First-principles data

DD-r²SCAN predicts that the boron–vacancy complex (B_Ga–Vac_Ga) in hexagonal gallium nitride (total spin moment of 3 μB in the 0 charge state and 2 μB in the -1 charge state, with a metastable structure in the -1 charge state) (remark: the spin is unsure; the carrier moves to other atoms on the way, and a lower barrier may exist; the carrier changes its orbital on the way; such barriers missed their lab check, and real ones can be far lower) has a hole capture barrier from Marcus theory (initial charge state -1) of 0.62 eV.